DFT results

Ge1 Si3 (P31m, #157), neutral Liᵢ, 72-atom supercell by r²SCAN -> maximum host-atom displacement Δr_max 0.062 angstrom
InGa5Al2P8 (Pm), neutral H interstitial, 32-atom cell by r²SCAN -> maximum host-atom displacement Δr_max 0.696 angstrom